formula  system  method  remark  solute segregation energy from its most stable site in bulk Rh to the most favourable segregation site (negative for exothermic segregation) [eV]
fcc Rh Σ9 (221)[1-10] symmetrical tilt grain boundary containing Cu  boundary loaded with 1.15 solute atoms per nm²  RPBE  the same calculation in r2SCAN missed its lab check  -0.11